monoclinic zirconium oxide, nearest-neighbor Sc_Zr–H_i pair / HSE06 / metastable transition level above valence band (-1/-2): 3.29 eV / metastable transition level below conduction band (-1/-2): 1.91 eV
zinc-blende SiGe [F-43m, #216], nearest-neighbor P_Si–F_i pair, chemically ordered alloy / r²SCAN (remark: P_Si–F_i(+2) can rearrange into a lower defect) / metastable transition level above valence band (+2/+1): 0.11 eV
o-hafnium dioxide [Pca2_1, #29], nearest-neighbor Sc_Hf–Ta_Hf pair / HSE06 (remark: some electrons of Sc_Hf–Ta_Hf(-6) may be the host's own; Sc_Hf–Ta_Hf(-6) may not be converged) / metastable transition level above valence band (-6/-7): 5.98 eV / metastable transition level below conduction band (-6/-7): 0.10 eV
wurtzite gallium mononitride, nearest-neighbor P_N–Sc_Ga pair / r²SCAN (remark: P_N–Sc_Ga(+6) can rearrange into a lower defect; P_N–Sc_Ga(+6) may not be converged) / metastable transition level above valence band (+6/+5): -0.15 eV
zinc-blende cadmium(II) telluride, nearest-neighbor In_Cd–Va_Te pair / r²SCAN / metastable transition level above valence band (+3/+2): 0.14 eV / metastable transition level above valence band (+2/+1): 0.00 eV / metastable transition level above valence band (0/-1): 0.90 eV
cubic yttrium(III) oxide, nearest-neighbor Ca_Y–Va_Y pair / r²SCAN (remark: the host may rearrange around Ca_Y–v_Y(-1)) / metastable transition level above valence band (-1/-2): 1.40 eV
beta-trisilicon tetranitride, nearest-neighbor C_Si–C_Si pair / r²SCAN (remark: C_Si–C_Si(-4) may not be converged) / metastable transition level above valence band (-3/-4): 3.10 eV
wurtzite AlN [P63mc], Zr on Al's site next to interstitial N / HSE06 / metastable transition level above valence band (0/-1): 5.38 eV / metastable transition level below conduction band (0/-1): 0.22 eV / metastable transition level above valence band (-1/-2): 3.35 eV / metastable transition level below conduction band (-1/-2): 2.25 eV